First-principles data

carbon dangling bond (three silicon neighbors) with added oxygen near the interface between SiO2 and the polar faces of 4H-SiC, 1.0 Å into the 4H-SiC from interface 2, the C face, (000-1), of 4H-SiC against SiO2
functional: HSE06
remark: one site in one model; the site was built around H, so may be tight; a lower structure may be missing; the passivant also bonds to other atoms; not checked against measurements
binding energy Eb referenced to an isolated O atom, positive for a bound state, with the defect charge unchanged at -1: 3.67 eV
O binding energy relative to the gas-phase atom (positive when bound, electron chemical potential at the 4H-SiC CBM): 3.67 eV